| compound | symmetry | case | method | remark | result |
|---|---|---|---|---|---|
| O6 Sc1 Y3 | R-3 | molybdenum replacing yttrium, 1 in 12 | HISS | - | computed maximum gap around the Fermi energy 4.286 eV; computed energy separation between the highest filled and lowest empty states 4.286 eV; total spin magnetic moment of the cell 3 μ_B; max. atomic spin moment m_s 2.058 μ_B |
| Fe1 Hf2 Mn3 | R-3m | neutral hafnium-on-iron antisite, 24-atom cell | PBEsol | doubtful: the average over energy may be far from the value at the Fermi level itself, and can even change the other way | mean density of states in a window of roughly ±0.4 eV centred on E_F 1.149 states/eV per atom |
| Au7 Pd4 | P-1 | (0 1 0) surface plane, 9.7 Å film | PBEsol | - | mean density of states in a window of roughly ±0.2 eV centred on E_F 0.422 states/eV per atom |
| Ca6 Ga1 Zn5 | Cmmm | (0 1 0) surface plane, 22.9 Å film | r2SCAN | - | surface energy per unit area 0.74 J/m² |
| La1 Sc5 Zn4 | P4/mmm | (1 0 1) surface plane, 9.8 Å film | HSE06 | - | computed band gap 0.00 eV |
| NbSi2C3 | Imm2 | - | vdW-DF-cx | - | mean density of states in a window of roughly ±0.2 eV centred on E_F 0.403 states/eV per atom |
| Mg1 O8 Sn7 | Amm2 | - | SevenNet-0+D3(BJ) (machine-learned potential) | - | V/N 17.2 Å³ per atom |
| C2 Hf4 N3 Ti1 | Immm | (0 0 1) surface plane, 7.9 Å film | r2SCAN | - | mean density of states in a window of roughly ±0.2 eV centred on E_F 0.358 states/eV per atom |